Simulation summary

LDA predicts that Ga3AlN2Sb2 [Pmm2] has a DOS within ~0.2 eV of EF of 0.296 states/eV per atom. r²SCAN+SOC predicts that VWAl [I4mm] has an atomic volume of 15 Å³ per atom. PET-OMat-S (machine-learned potential) predicts that LuTeH [P-6m2] has a C44 of 72.33 GPa, a polycrystalline Poisson's ratio ν (Hill average) of 0.212, a longitudinal sound speed in the polycrystalline material of 4.251 km s⁻¹, a polycrystalline transverse sound velocity of 2.571 km s⁻¹ and a Debye characteristic temperature from elastic data of 320.1 K. MACE-MPA-0 (machine-learned potential) predicts that Sc2InGaO6 [P-3m1] (-2% uniaxial strain along [0001]) has an E_strain of 3.251 meV per atom and an axial stress under uniaxial loading (tensile positive) of -4.136 GPa. HSE predicts that RhNiMgIn [Pmmm] has a calculated bandgap of 0.0 eV. r²SCAN gives V4FeW3 [Im-3m] (shear strain of +5.4% between the [110] and [001] directions) an average nearest-neighbor distance ⟨dNN⟩ of 2.549 Å, a minimum first-shell distance around V of 2.549 Å and a largest V–ligand distance in the first coordination shell of 2.682 Å. MACE-MPA-0 (machine-learned potential) gives Cu2CdSnSTe3 [Cm] a bulk modulus B of 44 GPa. r²SCAN+SOC predicts that Ba2AuP [Fm-3m] has a formation energy from the elements of -1.0 eV/atom. GGA-PBEsol gives TaIrGe [F-43m] an εs of 26. r²SCAN+D3(BJ) gives HfSnTiSe6 [Cm] (remark: doubtful: the cell and its end members may not have kept one structure) an enthalpy of mixing ΔH_mix from the C2/m end members Hf2TiSe6 and Sn2TiSe6 of 9.937 meV per atom. PET-OMat-S (machine-learned potential) predicts that Ni2CuZn [C2/m] (lattice fixed to that of Ir2CuZn) (remark: without LO-TO splitting) has a top zone-centre optical mode of 186 cm^-1. GGA-PBEsol predicts that ZrTi2Ni3Si3 [P3m1] (under biaxial strain of +1.5% in the (0001) plane) has an atomic volume of 15 Å³ per atom.